| Compound | Space group | Case | Method | 3D migration barrier of interstitial H (machine-learning potential) [eV] |
|---|---|---|---|---|
| Y4Ga2O9 | P21/c | ion: H, by: interstitial, directions: 3 | a learned potential (on structures that it relaxed and DFT didn't) | 0.924 |
| Fe<sub>2</sub>GeO<sub>5</sub> | P-1, no. 2 | ion: H, by: interstitial, directions: 3 | a learned potential (on structures that it relaxed and DFT didn't) | 0.987 |
| Nd3WO6(BO3) | P63 | ion: H, by: interstitial, directions: 3 | a learned potential (on structures that it relaxed and DFT didn't) | 0.984 |